Simulation summary

## Al vacancy near the Si<sub>3</sub>N<sub>4</sub>/Al<sub>0.25</sub>Ga<sub>0.75</sub>N interface, polar faces of Al<sub>0.25</sub>Ga<sub>0.75</sub>N, interface 1 (Si<sub>3</sub>N<sub>4</sub> against metal-polar (0001) Al<sub>0.25</sub>Ga<sub>0.75</sub>N), 5.8 Å into Al<sub>0.25</sub>Ga<sub>0.75</sub>N, bonded to 4 N
HSE06 results
remark: one site in one model; a metastable level; the defect moves or rebonds away from this site; a broken-symmetry spin state; this method missed its lab check; includes rebonding
vertical transition level relative to the valence band maximum of Al<sub>0.25</sub>Ga<sub>0.75</sub>N, q = +2 → +1: 2.15 eV
reorganisation energy released in charge state +1 after vertical charge transition from +2: 1.33 eV
offset ΔQ of the potential energy minima in the configuration coordinate diagram, +2/+1: 10.1 amu^½ Å

## Al vacancy close to the Al<sub>0.25</sub>Ga<sub>0.75</sub>N(0001)/Al<sub>2</sub>O<sub>3</sub> interface, interface 1: Ga-polar Al<sub>0.25</sub>Ga<sub>0.75</sub>N(0001) against Al<sub>2</sub>O<sub>3</sub>, site 3.4 Å into Al<sub>0.25</sub>Ga<sub>0.75</sub>N with 4 N neighbours
HSE06 results
remark: one site in one model; a metastable level; the defect moves or rebonds away from this site; a broken-symmetry spin state; this method missed its lab check; includes rebonding
vertical transition level relative to the valence band maximum of Al<sub>0.25</sub>Ga<sub>0.75</sub>N, q = +2 → +1: 2.72 eV
reorganisation energy released in charge state +1 after vertical charge transition from +2: 1.98 eV
offset ΔQ of the potential energy minima in the configuration coordinate diagram, +2/+1: 10.9 amu^½ Å

## N at the O site near the SiO<sub>2</sub>-on-Al<sub>0.25</sub>Ga<sub>0.75</sub>N polar-face interfaces, 1.1 Å inside a-SiO<sub>2</sub>, from interface 1, the metal face (0001) of Al<sub>0.25</sub>Ga<sub>0.75</sub>N against SiO<sub>2</sub>, site with 1 Al + 1 Si neighbours
HSE06 results
remark: one site in one model; this method missed its lab check; includes rebonding
vertical transition level relative to the valence band maximum of Al<sub>0.25</sub>Ga<sub>0.75</sub>N, q = 0 → -1: 4.03 eV
reorganisation energy released in charge state -1 after vertical charge transition from 0: 1.39 eV
vertical transition level relative to the valence band maximum of Al<sub>0.25</sub>Ga<sub>0.75</sub>N, q = -1 → 0: 1.25 eV
reorganisation energy released in charge state 0 after vertical charge transition from -1: 1.39 eV
offset ΔQ of the potential energy minima in the configuration coordinate diagram, 0/-1: 10.0 amu^½ Å